Simulation summary

Pd5 Sn1 (space group #12) was studied in PET-OMat-S (machine-learned potential), where its Hill shear modulus equals 42.19 GPa, its aggregate Young's modulus Y (VRH) equals 116.0 GPa, its isotropic Poisson ratio (VRH) equals 0.374, its longitudinal wave speed c$_L$ in a polycrystal equals 4.321 km/s, its S-wave velocity of the polycrystalline material equals 1.937 km/s and its Debye temperature from elastic constants equals 258.0 K.
Within DFT-PBEsol, Cu1 Sb2 Sm1 (1 0 0) (space group #129) (4.3 Å thick film) is found to have a theoretical E$_g$ of 0.00 eV.
Within DFT-PBEsol, MgFeNi2C (space group P4/mmm) is found to have an elastic stiffness c13 of 92.40 GPa, an elastic stiffness c33 of 445.2 GPa, an elastic stiffness c44 of 99.31 GPa, a maximum site-projected spin moment of 0.338 Bohr magnetons, an isotropic Poisson ratio (VRH) of 0.278 and a longitudinal wave speed c$_L$ in a polycrystal of 7.127 km/s.
Bi1 Se6 Sn5 (space group #12) was studied in DFT-PBEsol, where its bulk modulus K equals 54 GPa.
Within DFT-r2SCAN, Ir substituting for Co (6-fold site) in Hf4Co7Ge6 (space group Im-3m) (1 in 14) is found to have an electronic density of states near the Fermi level (within about 0.4 eV) of 0.465 states/eV per atom.
Within DFT-PBEsol, Mg3 Se4 Sn1 (space group #121) (remark: without LO-TO splitting) is found to have a highest-frequency Γ mode without LO–TO splitting of 281 cm^-1.
Mn4 Nb1 P2 (space group #136) was studied in DFT-PBEsol, where its elastic stiffness c33 equals 478.7 GPa, its elastic stiffness c44 equals 152.6 GPa, its isotropic Poisson ratio (VRH) equals 0.294, its longitudinal wave speed c$_L$ in a polycrystal equals 7.645 km/s, its S-wave velocity of the polycrystalline material equals 4.126 km/s and its Debye temperature from elastic constants equals 607.1 K.
Within r²SCAN+SOC, Pt at the Au position in Au2 Nb1 (space group #63) (1-in-24 replacement) (remark: doubtful: it includes the strain energy of another functional's geometry) is found to have a substitution energy of -1.02 eV.
A neutral vacancy on the C sublattice (site 2 of 3) in C6 Nb1 Ta5 (space group #164) (pure-element reservoirs, 48-atom supercell) was studied in optB88-vdW (remark: doubtful: it includes the strain energy of another functional's geometry), where its ΔE$_f$ equals 1.05 eV.
Within HSE06@PBE, anatase-type ZrO$_2$ is found to have a theoretical E$_g$ of 5.87 eV. As measured, ZrO2 (phase not stated) has a band gap of 5.8 eV (gate oxide).
Cr1 Mo2 W1 (1 1 0) (space group #216) (6.5 Å thick film) was studied in DFT-r2SCAN (remark: doubtful), where its magnetic moment equals 0.45 μB per atom.
Within DFT-PBEsol, Au1 Ca1 Cu1 Ge2 (1 0 0) (space group #119) (8.5 Å thick film) is found to have a WF of 4.19 eV.
Cr9 Li2 Si16 (space group #1) (dopants close together) was studied in r²SCAN+rVV10, where its theoretical energy separation between the highest filled and lowest empty states equals 0.000 eV.
As1 Fe3 (0001) (space group #194) (4.2 Å thick film) was studied in r²SCAN+rVV10, where its electronic density of states near the Fermi level (within about 0.2 eV) equals 1.044 states/eV per atom, its spin polarization near the Fermi level equals -68.50 % and its maximum site-projected spin moment equals 3.018 Bohr magnetons.
Within DFT-PBEsol, Te3 Ti1 Zr1 (0 1 0) (space group #11) (5.7 Å thick film) is found to have a surface energy per unit area of 0.75 J m-2.
Au5 Pd1 (space group #10) was studied in DFT-PBEsol (remark: doubtful: the k-mesh, or the interpolation on it, may be too coarse), where its lattice parameter along the a axis equals 4.080 Å, its cell length b equals 4.006 Å, its lattice parameter c equals 6.387 Å and its mean nearest-neighbour distance equals 2.831 Å.
Within DFT-PBEsol, Ga3 V1 (space group #139) is found to have a lowest zone-center optical phonon frequency (negative if imaginary) of 127.4 cm^-1.
Neutral antisite Ca on the Y sublattice in Ca1 Ga1 Ir2 Y1 (space group #5) (pure-element reservoirs, 35-atom supercell) was studied in DFT-HSE06 (remark: doubtful: it includes the strain energy of another functional's geometry), where its ΔE$_f$ equals 0.98 eV.
A neutral Ti-on-Au antisite (site 2 of 5) in TiAu9 (space group C2/m) (30-atom cell, Au-rich) was studied in DFT-r2SCAN, where its ΔE$_f$ equals 0.01 eV.
Al3 As2 Ga1 Sb2 (space group #35) was studied in DFT-r2SCAN, where its conduction-band effective mass equals 0.14 m₀.
Within DFT-HSE06, Al2 As3 B1 (space group #44) is found to have a formation enthalpy of -0.33 eV atom⁻¹.
As2 Pd1 Y1 (space group #129) was studied in r²SCAN+D3(BJ), where its electronic density of states near the Fermi level (within about 0.2 eV) equals 0.700 states/eV per atom.
F6 Mn1 Sr1 (11$\bar{2}$0) (space group #166) (7.1 Å thick film) was studied in DFT-HSE06, where its electron affinity equals 5.39 eV.
Within HSEsol, a 2D sheet of Pt1 Se6 Sn2 (space group #162) (2 ML) is found to have a theoretical smallest direct gap of 1.893 eV.